| Compound | Symmetry | Case | Method | Remark | Result |
|---|---|---|---|---|---|
| Co2 Ga3 Ru1 Sc3 | P31m | neutral antisite Ru on the Ga sublattice (Ru_Ga), pure-element reservoirs, 27-atom supercell | SOGGA | doubtful: it includes the strain energy of another functional's geometry | formation enthalpy 1.7 eV |
| Al5 Ti1 Zn2 | P1̄ | - | PET-OMAD-S (machine-learned potential) | - | volume 16 Å3/atom |
| Y6Ni2LiCu3Al6 | P-6 | - | optPBE-vdW | doubtful: it includes the strain energy of another functional's geometry | energy relative to the composition-weighted average of Y₃NiCu₂Al₃ and Y₃NiLi₂Al₃ in their P6̄2m forms 2.665 meV/atom |
| Se8 Sn1 Ti2 Zr1 | P2/m | two-dimensional crystal, number of layers: 2 | HSE06+D3(BJ) | - | ionisation energy 6.1 eV |
| Fe2 Mg1 Pd9 | P4/mmm | neutral antisite Pd on the Mg sublattice (Pd_Mg), 48 atoms per supercell | PBEsol+DMFT | - | maximum long-time d-shell magnetic moment in the paramagnetic phase 3.006 μ_B; instantaneous d-shell moment (maximum over sites) 3.112 μ_B |
| Ge1 Ir1 Y1(110) slab | Pnma | d_slab = 7.2 Å | HSE06 | - | density of states within about 0.2 eV of the Fermi energy 0.385 states/eV per atom |
| As1 B1 In1 P1 | Pmm2 | neutral antisite P on the As sublattice (P_As), pure-element reservoirs, 32-atom supercell | HSE06 | doubtful: it includes the strain energy of another functional's geometry | formation enthalpy -0.2 eV |
| Ga1 In1 S1 Se1 | R3m | Ge substitutional on Ga (Ge_Ga) (next to 1 In and 3 Se), sublattice concentration 1/8 | r2SCAN+D3(BJ)-ATM | doubtful: the moment doesn't fit the electron count, so bands are partly filled on this k-mesh | net spin magnetization integrated over the cell 0.703 μ_B; maximum local spin moment 0.105 μ_B |
| Ge1 Mo1 Si3 W1 | P4/mmm | neutral Ge-site vacancy (V_Ge), 48 atoms per supercell | r²SCAN | - | average nearest-neighbor outward relaxation at the defect site -0.052 Å; greatest distance moved by any host atom 0.152 Å |
| Al1 Ir1 Sc2 | Fm3̄m | Ta substitutional on Sc (Ta_Sc), sublattice concentration 1/16 | rVV10 | doubtful: it includes the strain energy of another functional's geometry | substitution energy E_sub 1.2 eV |
| Al1 Pd2 Sr1 Zn1 | I4̄m2 | - | PBEsol | - | density of states within about 0.2 eV of the Fermi energy 0.429 states/eV per atom; G_VRH 22.20 GPa; E_Hill 61.03 GPa; elastic stiffness constant C11 107.2 GPa; elastic stiffness constant C12 52.38 GPa; elastic stiffness constant C13 77.79 GPa |
| Ge2 Ir1 La1 Mg1(100) slab | I4̄m2 | d_slab = 10.4 Å | r2SCAN+SOC | - | E_vac − E_F 3.7 eV |
| O4 V1 W1(100) slab | Pmn2₁ | d_slab = 5.6 Å | PBEsol | - | net magnetization 0.3 Bohr magnetons per atom |
| Ag2 S2 Sn1 Te2 Zn1 | Fmm2 | neutral Ne in an interstitial position (Neᵢ), 32 atoms per supercell | PBEsol | - | calculated E_LUMO − E_HOMO 0.000 eV |
| Ba3 Bi4 Sc2 | C2/m | - | PBEsol | doubtful: the gap is so narrow that the bands may be inverted | m_e* 0.74 m₀ |
| Cu2 Ni1 Pt1 | I4/mmm | neutral antisite Ni on the Cu sublattice (Ni_Cu), 32 atoms per supercell | r²SCAN | - | spin polarization around the Fermi energy -4.03 %; maximum local spin moment 0.857 μ_B |